Calculated properties

Mg4Al3Cr4SbS16 (space group P2/m), (100)-oriented surface / r²SCAN (remark: may be polar) / surface formation energy: 0.8 J m⁻²
Ti4VGa3 (space group I4/mmm), (001)-oriented surface / r²SCAN / surface formation energy: 2.0 J m⁻²